First-principles data

Zr$_{3}$S$_{2}$Se$_{4}$ [C2/m, #12]
functional: rVV10
hole eff. mass (directional harmonic avg.): 0.399 m₀
arithmetic mean of the Voigt and Reuss shear moduli: 22.75 GPa
modulus of elasticity (Hill average): 56.30 GPa
ν$_{H}$: 0.237